First-principles data

Crystal	System	Theory	Remark	Result
3C-SiC (F-43m) containing 3.0×10²¹ cm⁻³ of substitutional Mg_C (6.25% of the C sublattice)	periodic doping, neutral charge state, lattice vectors held at pristine r2SCAN values, 3m symmetry at the dopant, SOC off	r2SCAN	not checked against measurements	calculated E_g (undoped host) 1.720 eV
2H-MoSe2 (P63/mmc) with I on 2.08% of the Se sites (6.7×10²⁰ cm⁻³)	bulk layered crystal, periodic array of neutral dopants, at the undoped r2SCAN+rVV10 lattice, no spin-orbit coupling	TASK on r²SCAN+rVV10 geometries	not checked against measurements	calculated E_g (undoped host) 1.223 eV
Zn₂SnO₄ (P₄₁₂₂) doped to 1.5×10²¹ cm⁻³ with Ge on the Sn sublattice (12.5% of sites)	regularly spaced neutral dopants, constrained to the pristine r2SCAN cell, no SO coupling	TASK on r²SCAN geometries	not checked against measurements	calculated E_g (undoped host) 2.892 eV; calculated HOMO–LUMO gap of the doped supercell over the sampled k-points 2.850 eV
Se-site-doped 2H-MoSe₂ (P63/mmc) with an atomic ratio Cl/(Se + Cl) of 2.08% (6.7×10²⁰ cm⁻³)	bulk layered host, neutral dopants in periodic supercell geometry, lattice held at undoped r2SCAN+rVV10 values, site sym. 3m, w/o SOC	HSE06 on r²SCAN+rVV10 geometries	not checked against measurements	calculated E_g (undoped host) 1.388 eV